DFT results

Task: estimate the HISS result for a monoclinic ZrTe2(110) slab (C2/m) (10.7 Å slab).
Answer: calculated energy gap 0.00 eV

Q: What does PET-OMat-S (machine-learned potential) give for lead replacing gold (PbAu) in hexagonal NaAuTe (P63/mmc) (site fraction 1/8)?
A: The substitution energy is 0.62 eV.

Q: What does HSE06 give for the (010) surface of Tl2Cu2ZrS4 (C2/m) (7.4 Å film)?
A: The mean distance to the closest neighbouring atom is 2.461 Å, the separation of the film's two opposite outermost atomic planes is 6.607 Å and the min. internuclear distance is 2.239 Å.

Task: estimate the PBEsol result for oxygen replacing boron (OB) in tetragonal CaPt3B (P4mm) (site fraction 1/8) (remark: doubtful).
Answer: substitution energy 0.97 eV

Task: estimate the HSE06 result for a neutral niobium-on-selenium antisite defect (NbSe) in cubic Nb4InTe4Se4 (F-43m) (supercell size: 52 atoms) (remark: doubtful: the cells may differ in a second way, such as a distortion that only some of them made, so their differences needn't come from the stated change).
Answer: D(E) averaged from about 0.4 eV below to about 0.4 eV above E_F 0.253 states/eV per atom

Task: estimate the PET-OMAD-S (machine-learned potential) result for orthorhombic Sn2Cd2PbSeTe4 (Cmmm).
Answer: average volume per atom 29.0 Å³ per atom

Task: estimate the PBEsol result for rhombohedral Pd2NiSn4 (R-3m) (remark: without LO-TO splitting).
Answer: highest optical phonon frequency at Γ 243 1/cm

Task: estimate the LDA result for the (100) surface of Cd2HgS2Te (I-4m2) (4.3 Å film).
Answer: EA 4.26 eV

Task: estimate the MACE-MPA-0 (machine-learned potential) result for a hexagonal Ta4AuSiC2(11-20) slab (P-6m2) (6.3 Å slab).
Answer: surface formation energy 2.29 J/m²

Q: What does r²SCAN give for the (010) surface of Zr2Ti2C3 (C2/m) (4.8 Å film)?
A: The D(E) averaged from about 0.2 eV below to about 0.2 eV above E_F is 0.567 states/eV per atom.

Q: What does r²SCAN give for a tetragonal FePt2(001) slab (I4/mmm) (17.0 Å slab)?
A: The D(E) averaged from about 0.2 eV below to about 0.2 eV above E_F is 0.618 states/eV per atom, the spin polarization ratio near the Fermi energy is -43.99 %, the largest local magnetic moment (spin contribution) is 3.390 μ_B and the element-resolved orbital moment for the most magnetic element is 0.034 μ_B.

Task: estimate the HSE06 result for a cubic MgZrPdAg(110) slab (F-43m) (4.6 Å slab).
Answer: calculated energy gap 0.00 eV

Task: estimate the r²SCAN result for Zr2Au2AlGa (P-4m2).
Answer: conduction-band effective mass 0.43 m_0

Q: What does LDA give for zirconium replacing tin (ZrSn) in orthorhombic Cd2SnO4 (site fraction 1/4)?
A: The calculated largest gap near E_F is 0.811 eV and the calculated ε(lowest unoccupied) − ε(highest occupied) is 0.811 eV.

Task: estimate the r2SCAN+D3(BJ)-ATM result for YScAl2O6 (Pmn21).
Answer: conduction-band effective mass 5.67 m_0

Q: What does HISS give for Li substituting for In in InGaZnO4 (R3m) (1 in 4) (remark: doubtful)?
A: The calculated largest gap near E_F is 2.292 eV.
Experiment gives undoped InGaZnO4 (R-3m) a band gap of 3.5 eV (single crystal).

Q: What does PBEsol give for an orthorhombic Pt2GeSi(100) slab (Pmma) (4.9 Å slab)?
A: The mean distance to the closest neighbouring atom is 2.441 Å, the separation of the film's two opposite outermost atomic planes is 2.548 Å and the min. internuclear distance is 2.424 Å.

Q: What does r²SCAN give for chlorine replacing tellurium (ClTe) (site 2 of 6) in trigonal Be3CdZn2Te6 (P3m1) (site fraction 1/24)?
A: The substitution energy is 0.77 eV.

Q: What does HISS give for triclinic Zn2Cd4S5Se (P1)?
A: The conduction-band effective mass is 0.18 m_0.

Task: estimate the HSE03 result for a (110)-oriented slab of Pd2AuZn (thickness ≈ 9 Å).
Answer: D(E) averaged from about 0.2 eV below to about 0.2 eV above E_F 0.200 states/eV per atom

Task: estimate the vdW-DF result for an orthorhombic HfNbN2(110) slab (Pbcm) (8.0 Å slab) (remark: doubtful: it includes the strain energy of another functional's geometry).
Answer: surface formation energy 2.40 J/m²

Task: estimate the PBEsol result for zinc replacing iron (ZnFe) (next to 8 Fe) in cubic Fe3Al (Fm-3m) (site fraction 1/24) (remark: doubtful).
Answer: total magnetization of the cell 43.74 μ_B

Task: estimate the HSE06 result for a tetragonal BaRhPdSb2(100) slab (P4/nmm) (4.7 Å slab).
Answer: D(E) averaged from about 0.2 eV below to about 0.2 eV above E_F 0.342 states/eV per atom

Task: estimate the rMS-RPBEl result for a neutral Zn-on-Ga antisite in VZn2Ga (P4/mmm) (32-atom cell, from the pure elements) (remark: doubtful: it includes the strain energy of another functional's geometry).
Answer: ΔE_f 0.24 eV